formula	case	method	remark	electric quadrupole coupling constant C_Q of the O-17 nucleus [MHz]
melt-quenched amorphous InGaZnO4 (quench rate 270 K/ps)	O atom (bonded to 2 In, 1 Ga and 1 Zn; to 1 In, 1 Ga and 1 Zn without the defect; 2.97 Å from the defect) at interstitial H (charge -1; as a hydroxyl; nearest metals Ga at 2.4 Å, In at 2.5 Å, Zn at 2.6 Å, In at 2.7 Å and Zn at 2.7 Å)	LAK on r²SCAN geometries	such values missed their lab check; a learned potential made the glass; it may ionize in a larger cell; metals trap two of the electrons, and in HSE06 such forms are almost never as stable as charge +1; includes a lasting rearrangement of the glass; the sign means little, as η is near 1	-4.08